Relaxed structures from a DFT study of K on Ga's site in Ga3AlP4 (P-43m)

They can include metastable forms and reference structures, such as a clean host or a free molecule. Learned potentials proposed many of the starting structures, and made any amorphous part.

A periodic cell (Al6Ga17KP24, charge +1, net moment 3 μB), relaxed in DD-RSH-CAM:
48
Lattice="-5.4595 -5.4595 5.4595 -5.4595 5.4595 5.4595 -5.4595 0 -10.9189" pbc="T T T"
Ga -8.166 0.012 -8.104
P -6.755 1.381 -6.877
P -9.57 -1.393 -6.779
Ga -8.101 -2.743 -5.521
Al -5.532 0.011 -5.477
Ga -8.154 2.629 -5.514
P -9.236 -4.522 -4.437
P -6.823 -1.394 -4.063
P -9.557 1.343 -4.092
P -4.126 1.306 -4.082
K -10.499 -2.357 -3.102
Ga -10.898 2.725 -2.757
Ga -5.466 -2.713 -2.666
Ga -2.754 -0.033 -2.712
Ga -8.105 0.075 -2.731
P -12.238 1.328 -1.415
P -4.112 -1.36 -1.313
P -6.784 1.406 -1.327
P -9.603 4.074 -1.329
P -9.223 -1.021 -0.95
Al -5.481 -0.017 0.031
Ga -8.219 2.727 0.015
Ga -8.144 -2.812 0.11
Al -10.991 0.057 0.116
P -12.29 -1.444 1.359
P -6.824 -1.36 1.425
P -1.409 -1.387 1.408
P -4.116 1.304 1.399
P -9.579 1.397 1.421
P -6.85 4.1 1.355
Ga -10.891 -2.741 2.719
Ga -5.48 2.724 2.673
Ga -5.491 -2.72 2.787
Ga -13.605 -0.121 2.807
Ga -8.212 0.007 2.752
P -6.848 -4.12 4.11
P -9.591 -1.356 4.09
P -12.294 1.347 4.111
P -6.851 1.414 4.071
P -4.121 4.015 4.095
Ga -8.296 -2.817 5.424
Al -5.455 0.08 5.385
Al -5.555 5.334 5.408
Al -10.941 -0.007 5.477
Ga -8.219 2.72 5.495
P -7.2 -1.046 6.496
P -9.63 1.393 6.847
Ga -8.311 0.039 8.249

A periodic cell (Al6Ga17KP24, charge +1, atomic moments summing to 0.5 μB), relaxed in r2SCAN with forces of up to 0.20 eV/Å left:
48
Lattice="-5.4595 -5.4595 5.4595 -5.4595 5.4595 5.4595 -5.4595 0 -10.9189" pbc="T T T"
Ga -8.185 -0.013 -8.13
P -9.571 -1.389 -6.769
P -6.829 1.337 -6.836
Ga -8.108 -2.751 -5.527
Al -5.53 0 -5.464
Ga -8.176 2.642 -5.491
P -9.226 -4.518 -4.44
P -6.855 -1.39 -4.062
P -9.56 1.332 -4.084
P -4.119 1.312 -4.074
K -10.487 -2.383 -3.059
Ga -10.893 2.726 -2.757
Ga -5.478 -2.707 -2.68
Ga -2.752 -0.032 -2.71
Ga -8.105 0.085 -2.715
P -6.847 -4.098 -1.361
P -12.237 1.329 -1.421
P -4.12 -1.364 -1.327
P -6.774 1.412 -1.326
P -9.59 4.073 -1.335
P -9.194 -1.019 -0.934
Al -5.469 -0.01 0.037
Ga -8.211 2.729 0.016
Ga -8.132 -2.809 0.125
Al -10.973 0.062 0.11
P -12.274 -1.439 1.355
P -6.809 -1.359 1.436
P -4.109 1.33 1.398
P -9.57 1.407 1.429
P -6.852 4.097 1.363
Ga -10.892 -2.74 2.718
Ga -5.488 2.721 2.68
Ga -5.476 -2.72 2.789
Ga -13.599 -0.121 2.792
Ga -8.21 0.004 2.751
P -6.844 -4.114 4.1
P -9.598 -1.353 4.078
P -6.862 1.41 4.072
P -4.106 4.018 4.069
Ga -8.296 -2.808 5.407
Al -5.47 0.072 5.396
Al -5.539 5.337 5.393
Al -10.956 -0.007 5.466
Ga -8.224 2.726 5.487
P -7.203 -1.068 6.508
P -9.637 1.397 6.831
P -6.854 4.064 6.85
Ga -8.309 0.051 8.23
